Calculated properties

diffusion of the pair of substitutional Sb and a vacancy on Si sites along the Σ11 (113)[1-10] symmetric tilt grain boundary in fluorite CoSi2 by r2SCAN meta-GGA (remark: not checked against measurements) => segregation energy from the same defect in bulk CoSi2 (negative if bound) -2.46 eV